First-principles data

Crystal  Space group  Case  Theory  Near-Fermi-level density of states (DOS, window half-width ≈ 0.2 eV) [states/eV per atom]  Strain energy [meV atom⁻¹]  Mean in-plane stress σ_∥ (positive = tensile) [GPa]
LaPd₄Zn  Cmmm, #65  -1.5% (100) biaxial strain  r2SCAN meta-GGA  0.317  5.360  -3.206